Computed values

| crystal | space group | functional | result |
|---|---|---|---|
| NiSbTm | F4̄3m, #216 | DFT (r2SCAN) | mean phonon frequency (Tm) 117 cm-1; mean phonon frequency (Ni) 167 cm-1; mean phonon frequency (Sb) 142 cm-1 |
| B₂CPt₂Y | I4/mmm, #139 | DFT (r2SCAN) | mean phonon frequency (Y) 118 cm-1; mean phonon frequency (Pt) 129 cm-1; mean phonon frequency (B) 518 cm-1; mean phonon frequency (C) 585 cm-1 |
| CuF₁₂V₂ | P1̄, #2 | r2SCAN+rVV10 | mean phonon frequency (Cu) 210 cm-1; mean phonon frequency (V) 390 cm-1; mean phonon frequency (F) 326 cm-1 |
| Nb₃O₂₄P₆Sc | R3, #146 | DFT (r2SCAN) | mean phonon frequency (Sc) 293 cm-1; mean phonon frequency (Nb) 270 cm-1; mean phonon frequency (P) 647 cm-1; mean phonon frequency (O) 507 cm-1 |
| Ag₂CuF₆ | P2₁/c, #14 | DFT (r2SCAN) | mean phonon frequency (Ag) 140 cm-1; mean phonon frequency (Cu) 227 cm-1; mean phonon frequency (F) 258 cm-1 |
| Br₂Cu₃O₄Sr₂ | I4/mmm, #139 | DFT (r2SCAN) | mean phonon frequency (Sr) 125 cm-1; mean phonon frequency (Cu) 215 cm-1; mean phonon frequency (O) 384 cm-1; mean phonon frequency (Br) 93 cm-1 |
| Ba₂Mn₂O₅ | Imma, #74 | r2SCAN+U | mean phonon frequency (Ba) 111 cm-1; mean phonon frequency (Mn) 251 cm-1; mean phonon frequency (O) 310 cm-1 |
| O₇P₂Sn | P1̄, #2 | DFT (r2SCAN) | mean phonon frequency (Sn) 214 cm-1; mean phonon frequency (P) 658 cm-1; mean phonon frequency (O) 532 cm-1 |
| FeHLiO₅P | P1̄, #2 | r2SCAN+U | mean phonon frequency (Li) 356 cm-1; mean phonon frequency (Fe) 252 cm-1; mean phonon frequency (H) 1702 cm-1; mean phonon frequency (P) 640 cm-1; mean phonon frequency (O) 498 cm-1 |
| Ba2HOBr | P3m1 | r2SCAN+rVV10 | mean phonon frequency (Ba) 97 cm-1; mean phonon frequency (O) 275 cm-1; mean phonon frequency (H) 830 cm-1; mean phonon frequency (Br) 88 cm-1 |
| NaCaAlF₆·H₂O | P2₁/c, #14 | DFT (r2SCAN) | mean phonon frequency (Na) 175 cm-1; mean phonon frequency (Ca) 227 cm-1; mean phonon frequency (Al) 460 cm-1; mean phonon frequency (O) 429 cm-1; mean phonon frequency (H) 1709 cm-1; mean phonon frequency (F) 307 cm-1 |
| O₄TaV | P2₁/c, #14 | r2SCAN+U | mean phonon frequency (Ta) 165 cm-1; mean phonon frequency (V) 281 cm-1; mean phonon frequency (O) 451 cm-1 |